First-principles data

| formula | space group | system | method | result |
|---|---|---|---|---|
| Sc2TiCu | P4/mmm, #123 | -1.5% uniaxial strain parallel to [001] | AM05 | average DOS within approximately ±0.2 eV of the Fermi level 1.199 states/eV per atom; ⟨vF⟩ 2.328 10⁵ m/s |
| Sn8GaN4 | I4/m, #87 | - | r²SCAN | formation energy per atom 0.3 eV atom⁻¹ |
| LuOF | R-3m, #166 | - | PBEsol+SOC | computed VBM–CBM gap 5.0 eV |
| Al4N2PAs | R3m | +1.2% biaxial strain in the (11-20) plane | r²SCAN | volume per atom 16 A^3/atom |
| KCdBiBr6 | P312, #149 | - | r²SCAN | bulk modulus K 14 GPa |
| ordered In4Al0.5Ga0.5P3Bi2 | C2, #5 | - | r²SCAN | average nearest-neighbor distance at the 4-coordinate Bi site 2.816 angstrom |
| Nb3VTe8 | P-6m2, #187 | - | r2SCAN+D3(BJ) | lattice parameter a 3.698 angstrom; lattice parameter c 27.09 angstrom; ρ 6.989 g/cc; average nearest-neighbor distance ⟨dNN⟩ 2.780 angstrom |
| PdPt2NiGe2 | P3m1, #156 | - | MACE-MPA-0 (machine-learned potential) | volume per atom 15 A^3/atom |
| NbP | I41md | - | r²SCAN | volume per atom 16 A^3/atom |
| HfAu5Zn4 | P4/mmm | +1% biaxial strain in the (001) plane | GGA-PBEsol | volume per atom 16 A^3/atom |
| CeLi2In | P4/mmm, #123 | ordered P4/mmm structure with 67% unlike-atom pairs | GGA-PBEsol | computed VBM–CBM gap 0.0 eV |
| MgSc5Mn3Ni3 | Imm2, #44 | - | HISS | net magnetization 0.8 μB/atom |